Within r²SCAN+D3(BJ), rhombohedral La2SeF2Cl2 (space group R-3m) (uniaxial [1-100] strain of -2.4%) is found to have a lowest optical phonon at the zone centre (negative if imaginary) of 54.67 cm⁻¹.
Sr2SbCl (space group R-3m) was studied in AM05, where its volume equals 34 Å³ per atom.